{"compound": "CsKAuAs", "space_group": "Ama2", "method": "GGA-PBEsol", "remark": "doubtful", "static k value": 14.2}
{"compound": "Cd₃Zn₂Te₅", "space_group": "I-4m2", "method": "GGA-PBEsol", "remark": "doubtful", "static k value": 11.9}
{"compound": "Cd₂SeS", "space_group": "Cmmm", "method": "r²SCAN", "static k value": 8.9}
{"compound": "CsGeP", "space_group": "P3m1", "method": "GGA-PBEsol", "remark": "doubtful", "static k value": 15.4}
{"compound": "YScAl2N4", "space_group": "P2/m", "method": "GGA-PBEsol", "remark": "doubtful", "static k value": 37.7}
{"compound": "BiSbIn₂O₆", "space_group": "Pmn2₁", "system": "uniaxial [001] strain of +2%, laterally clamped", "method": "r²SCAN", "static k value": 27.9}
{"compound": "NaScPb₂O₆", "space_group": "R3", "system": "+0.5% equibiaxial strain in (10-10)", "method": "r²SCAN", "static k value": 15.4}
{"compound": "BeCuGaSe₃", "space_group": "Cm", "method": "GGA-PBEsol", "remark": "doubtful", "static k value": 11.3}
{"compound": "Be₂Zn₂TeSe₃", "space_group": "Pm", "system": "-1% equibiaxial strain in (100)", "method": "GGA-PBEsol", "static k value": 9.3}
{"compound": "γ-Ge₃N₄", "space_group": "Fd-3m", "system": "uniaxially strained by -1.5% along [111]", "method": "r²SCAN", "static k value": 14.5, "measured": "Ge3N4 (phase not stated): static permittivity 6.5 (film)"}
{"compound": "LuScCu₂O₂Se₂", "space_group": "P4mm", "method": "GGA-PBEsol", "remark": "doubtful", "static k value": 27.1}
{"compound": "InGa₅P₆", "space_group": "R3", "method": "GGA-PBEsol", "remark": "doubtful", "static k value": 12.6}
{"compound": "Rb₄SSe", "space_group": "P4/mmm", "method": "r²SCAN", "static k value": 5.8}
{"compound": "B2PAs", "space_group": "I-42d", "method": "r²SCAN", "static k value": 9.2}
{"compound": "InAl₄Sb₅", "space_group": "I-4m2", "system": "-2.4% equibiaxial strain in (001), other strain components zero", "method": "r²SCAN", "static k value": 11.9}
{"compound": "Cs2AgRhCl6", "space_group": "P-3m1", "method": "r²SCAN", "static k value": 6.5}
{"compound": "KGaGeS4", "space_group": "I-4", "method": "r²SCAN", "static k value": 7.4}
{"compound": "BaAg₂HfS₄", "space_group": "I222", "method": "r²SCAN", "static k value": 12.7}
{"compound": "KTlS2", "space_group": "I4/mcm", "method": "r²SCAN", "static k value": 10.5}
{"compound": "Ca₆ZrSe₈", "space_group": "Fm-3m", "system": "+2.4% equibiaxial strain in (111)", "method": "r²SCAN", "static k value": 13.2}
{"compound": "BeOsSi", "space_group": "I4mm", "method": "GGA-PBEsol", "static k value": 33.2}
{"compound": "Mg₂Zn₃CdSe₂Te₄", "space_group": "C2", "method": "GGA-PBEsol", "remark": "doubtful", "static k value": 10.3}
{"compound": "LiAgPb₂Br₆", "space_group": "R3", "system": "using the LiAgPb₂Cl₆ cell parameters", "method": "GGA-PBEsol", "static k value": 13.5}
{"compound": "RbNaAsH", "space_group": "P3m1", "system": "on the lattice of CsNaAsH", "method": "GGA-PBEsol", "remark": "doubtful", "static k value": 13.5}